Task: estimate the r2SCAN result for Ti₆IrTe₂ (P-62m).
Answer: electrons per atom (filled shells, Te 5p) 4.4 and band centre from the Fermi level (filled shells, Te 5p) -5.30 eV